Computed values

[ωB97M-V//ωB97X-D3(BJ)] gas-phase dissociative ionization e⁻ + GaMe(OAc) → GaMe⁺ + OAc + 2 e⁻ (remark: not checked against measurements): thermochemical threshold at 0 K = 10.91 eV
[transition-state theory on optB88-vdW//r2SCAN+rVV10] pristine Mo(110), reaction Ru(tmm)(CO)3 → Ru(tmm)(CO)3* (between the inhibitors; Ru(tmm)(CO)3 = tricarbonyl(trimethylenemethane)ruthenium) at a full inhibitor layer of (dimethylamino)trimethylsilane (bound by SiMe3(NMe2) → SiC5H14N* + ½ H2; 2.0 per nm²), 1.54 nm² cell, gas at 10 Pa (remark: not checked against measurements; from a constrained structure, not a true saddle; its electronic state is in doubt; the inhibitors move aside, over an unknown barrier; the top may be a constrained point on the way into the layer; with estimated vibrations): activation energy for reaction out of the adsorbed state from the Arrhenius equation at 250 °C = 0.50 eV, common logarithm of the forward reaction rate coefficient (per second, from the adsorbed state) at 250 °C = 6.8
[r2SCAN meta-GGA] alpha-Al2O3 (R-3c), C on Al's site next to Ca on Al's site, charge 0, C1 symmetry, atom: the defect's C, with 3 O as neighbours: highest single-atom vibrational wavenumber with all other atoms frozen = 1371 cm^-1, Einstein-oscillator wavenumber ν̃_E for one atom vibrating along its second-stiffest axis in an otherwise rigid lattice = 1181 cm^-1, single-atom vibrational frequency in the softest direction with all other atoms frozen = 704 cm^-1
[one-shot HSE06 on r2SCAN+rVV10 orbitals and geometries] a free-standing (010) film of 6 cation layers cut from antipolar orthorhombic (Pbca) HfO2, indexed on a 10.0 × 5.2 × 5.0 Å cell, with 5 H2O taken up on each face per 50 Å² cell (remark: the same calculation in r2SCAN+rVV10 missed its lab check): surface formation energy (mean of both faces, relative to the crystal and free H2O at 0 K) = -0.14 J/m^2, binding energy per adsorbed H₂O relative to the pristine film (negative for favorable binding) = -1.191 eV
[HSE06-D3(BJ)//r2SCAN+rVV10] low-cristobalite SiO₂(101) carrying 4.9 single silanol (≡Si–OH) sites per nm², etch step (*O)3Si(SH) + HCl(g) → (*O)2SiCl(SH) + *OH (HCl breaking the Si-O back bond), 1.63 nm² cell (remark: r2SCAN+rVV10 missed its lab check on barriers): barrier height ΔE‡ above the adsorbed pre-reaction complex = 1.78 eV, barrier height relative to the separated reactants = 1.35 eV, backward barrier = 0.42 eV
[r2SCAN meta-GGA] polar orthorhombic (Pca21) ZrO2 with Y on 6.25% of the cation sites and Ta on 6.25% of the cation sites, (001) film at +2% biaxial strain, one quasi-random Zr28Y2Ta2O64 cell (remark: not checked against measurements): calculated energy gap (counting any defect levels) = 4.21 eV
[r2SCAN+rVV10] polar orthorhombic HfO₂ (space group 29) with cation-site Ca at 3.12% and compensating O vacancies on 1.56% of the O sublattice, (111) film at -2% biaxial strain, one quasi-random Hf31CaO63 cell: V per cation = 32.53 Å³, average anion off-centring along the polar direction, relative to the fluorite sites = 0.287 Å, mean in-plane stress (tensile positive) = -8.4 GPa
[rev-vdW-DF2] elementary step CHC(O)CH₂O* + * → CH₂C(CH)O* + O* on Cu(111) (remark: this method missed its lab check): intrinsic activation energy of the surface step, from the adsorbed reactant = 1.08 eV